{"compound": "β-GaS", "space_group": "P63/mmc", "method": "evGW0@PBEsol", "calculated widest gap near the Fermi level [eV]": 2.460, "calculated gap between filled and empty levels [eV]": 2.460, "expt.": "band gap 2.5 eV"}
{"compound": "CsMg4PAs2", "space_group": "P4/mmm", "system": "Sn substituting for P, 1 in 4", "method": "DFT-HSE06", "calculated widest gap near the Fermi level [eV]": 1.201, "calculated gap between filled and empty levels [eV]": 0.000, "net spin moment of the cell [μB]": 1, "largest spin moment on one atom [μB]": 0.215}